Formula  Symmetry  Case  Functional  Result
orthorhombic Ba2SrTi3O9  Cmmm, no. 65  5 GPa  PBEsol  largest Ti–ligand distance in the first coordination shell 1.979 Å; dilatation ΔV/V -2.559 %
orthorhombic Zr2Ti2NbN5  Immm, no. 71  8 GPa  PBEsol  largest Ti–ligand distance in the first coordination shell 2.185 Å; dilatation ΔV/V -2.606 %
orthorhombic TiF2Cl2  Cmmm, no. 65  +0.5% isotropic strain within the (010) plane  r2SCAN+D3(BJ)  largest Ti–ligand distance in the first coordination shell 1.952 Å; strain along the (010) plane normal -0.101 %
orthorhombic ordered TiSi0.5Ge0.5  Pmmm, no. 47  20 GPa  PBEsol  largest Ti–ligand distance in the first coordination shell 2.737 Å; dilatation ΔV/V -11.45 %
Ba2TiPbO6  Amm2  +0.75% biaxial strain in the (001) plane  r2SCAN  largest Ti–ligand distance in the first coordination shell 1.942 Å; strain along the (001) plane normal -0.540 %
orthorhombic TiVO4  Pmn21, no. 31  +1% isotropic strain within the (001) plane  PBEsol  largest Ti–ligand distance in the first coordination shell 2.040 Å; strain along the (001) plane normal -1.249 %
TiPtSi  Pnma  -0.8% biaxial strain in the (001) plane  PBE  largest Ti–ligand distance in the first coordination shell 3.357 Å; strain along the (001) plane normal 0.590 %
Ti3Nb  Imm2  -3% biaxial strain in the (100) plane  PBE  largest Ti–ligand distance in the first coordination shell 2.975 Å; strain along the (100) plane normal 2.246 %
orthorhombic ordered Zr0.25Ti0.75O2  C222, no. 21  uniaxial strain ∥ [001]: -2.4%  PBE  largest Ti–ligand distance in the first coordination shell 2.094 Å; average transverse strain 1.025 %
orthorhombic SrCaTiMnO6  Pmmm, no. 47  -0.75% isotropic strain within the (001) plane  PBEsol  largest Ti–ligand distance in the first coordination shell 1.928 Å; strain along the (001) plane normal 0.505 %
Ti5Nb  Pmmm  -1.2% biaxial strain in the (010) plane  PBE  largest Ti–ligand distance in the first coordination shell 3.033 Å; strain along the (010) plane normal 2.222 %
TiMo2ReS8  Imm2  +0.5% uniaxial strain along [100]  PBE+D3(BJ)  largest Ti–ligand distance in the first coordination shell 2.432 Å; average transverse strain -0.092 %
monoclinic TiIrCo2Si4  Pm, no. 6  4 GPa  PBEsol  largest Ti–ligand distance in the first coordination shell 2.775 Å; dilatation ΔV/V -1.957 %
TiSi  Cmmm  -  PBEsol  largest Ti–ligand distance in the first coordination shell 2.803 Å
orthorhombic ordered Hf0.5Ti1.5N  Pmn21, no. 31  +2.4% isotropic strain within the (001) plane  r2SCAN  largest Ti–ligand distance in the first coordination shell 2.129 Å; strain along the (001) plane normal -2.234 %
monoclinic ordered Hf0.25Ti0.75O2  Cm, no. 8  -1.5% isotropic strain within the (001) plane  PBE  largest Ti–ligand distance in the first coordination shell 1.983 Å; strain along the (001) plane normal 1.891 %
orthorhombic TiPtSi2  Pmn21, no. 31  +0.75% isotropic strain within the (001) plane  PBE  largest Ti–ligand distance in the first coordination shell 2.756 Å; strain along the (001) plane normal -0.676 %
TaTi3Si4  Pmmm  +1.6% uniaxial strain along [100]  PBEsol  largest Ti–ligand distance in the first coordination shell 2.876 Å; average transverse strain -0.546 %
C54 TiSi2  Fddd  +1.5% biaxial strain in the (001) plane  PBE  largest Ti–ligand distance in the first coordination shell 2.821 Å; strain along the (001) plane normal -0.474 %
orthorhombic BaCa2Ti3O9  Cmmm, no. 65  +1.5% isotropic strain within the (100) plane  PBEsol  largest Ti–ligand distance in the first coordination shell 1.977 Å; strain along the (100) plane normal -0.999 %
monoclinic TiSi2O6  C2, no. 5  uniaxial strain ∥ [010]: -2%  r2SCAN  largest Ti–ligand distance in the first coordination shell 1.812 Å; average transverse strain 0.076 %
orthorhombic TiTa  Cmmm, no. 65  -  PBE  largest Ti–ligand distance in the first coordination shell 2.843 Å
monoclinic Ti2ZrMoC4  C2/m, no. 12  -1% isotropic strain within the (001) plane  r2SCAN  largest Ti–ligand distance in the first coordination shell 2.249 Å; strain along the (001) plane normal 0.538 %
monoclinic HfTi2IrSi4  Pm, no. 6  -1.5% isotropic strain within the (001) plane  PBEsol  largest Ti–ligand distance in the first coordination shell 2.776 Å; strain along the (001) plane normal 2.059 %